First-principles data

At the PET-OMAD-S (machine-learned potential) level, the (11-20) surface of SrCaAg2As2 (P-3m1) (6.7 Å film) shows a surface formation energy of 0.9 J/m2.
At the LDA level, tetragonal YTi2Co2(1 0 0) surface (I4/mmm) (4.1 Å thick film) (remark: doubtful: it includes the strain energy of another functional's geometry) shows a surface formation energy of 2.1 J/m2.